formula & space group & system & functional & defect formation enthalpy ΔH$_f$ [eV] \\
\hline
Hf3TiN4 & Pm-3m & neutral H interstitial, 32-atom cell, from the pure elements & PBE & 1.61 \\